DFT results

orthorhombic OF2 (oxygen difluoride) (Aea2) by r2SCAN+rVV10 → bulk elastic modulus 9 GPa
TiSi2-type titanium digermanide by r2SCAN meta-GGA → ρph(300 K) along the best-conducting direction (r2SCAN, SOC-corrected where applicable) 13.12 μΩ cm
CsKPdC2 (C2/m) by HSE06 hybrid DFT → computed smallest direct gap 2.40 eV
monoclinic Sn2BiPb2PTe4 (Cm) by r2SCAN meta-GGA → total magnetic moment per atom 0.0 μ_B/atom
tetragonal Zn2Cu2SiS2Cl2 (I-4m2), element: Si by DFT (PBEsol) (remark: with PBEsol standing in) → average ²⁹Si isotropic magnetic shielding 338 ppm
BaWRe2N6 (Amm2) by r2SCAN meta-GGA → ρ 8.99 g/cm3, energy relative to the most stable decomposition products 99 meV per atom, cohesive energy 5.79 eV per atom, Fermi-level density of states 0.51 per eV per atom
monoclinic AlLiSiTe4(010) surface (Pm) by r2SCAN meta-GGA (remark: perhaps lowered by a distortion) → surface energy 0.3 J m-2
tetragonal HfGeTe (P4/nmm) by r2SCAN+D4 → ρ 9.03 g/cm3, Fermi-level density of states 0.197 per eV per atom; vs observed: density = 9.88 g/cm³ (tetragonal, X-ray density)
trigonal TiRe5O18 (titanium rhenium oxide) (P-3m1) by r2SCAN meta-GGA → polarization contrast in reflectance at 633 nm 3 points, average interband ε2 from 800 to 2500 nm 5.6, mean absorption cross section per unit volume of a small sphere in water at wavelengths from 700 to 1350 nm 33.1 μm² per μm³, mean absorption cross section per unit volume of a small sphere in water at wavelengths from 400 to 700 nm 4.4 μm² per μm³
ZnAl2S4 (Fd-3m) by HSE06 hybrid DFT → total magnetic moment per atom 0.0 μ_B/atom
rhombohedral Ba9Mn7O21 (barium manganese oxide) (R-3c) by r2SCAN meta-GGA → computed band gap 1.6 eV
monoclinic Se5S (C2), temperature: 300 by r2SCAN+rVV10 → c-axis lattice thermal conductivity at 300 K from the Boltzmann transport equation with r2SCAN 2.97 W/m-K
CaAl2SiS6 (P4/ncc) by HSE06 hybrid DFT → computed smallest direct gap 4.33 eV
monoclinic intermetallic Ca5Sm2Rh(20-1) surface (C2/m) by DFT (PBEsol) → surface energy 0.5 J m-2
monoclinic SrHg3Ti4O12 (strontium mercury titanium oxide) (C2/m) by G0W0 with the Bethe-Salpeter equation (from r2SCAN) (remark: estimated for the indirect exciton, with the direct one at 2.79 eV) → computed Eg^opt (G0W0+BSE) 2.57 eV
rhombohedral TlScSe2 (thallium scandium selenide) (R-3m), temperature: 300 by derived from AMSET without the carriers' screening of phonons (r2SCAN's bands fitted to HSE06's, with spin-orbit coupling), and from the phonons' Boltzmann equation (r2SCAN+rVV10) → zT_max (n-type, 300 K, calculated κ_lat) 0.14